Experimentally, CsI3 (Pnma) has a formation enthalpy of -0.935 eV/atom (orthorhombic). With DFT (LDA), we obtain for CsI3 (caesium triiodide) (No. 62) (remark: doubtful: it includes the strain energy of another functional's geometry) a formation energy of -1.2 eV/atom.
With DFT (PBE), we obtain for InGaNAs (No. 160) a formation energy of -0.1 eV/atom.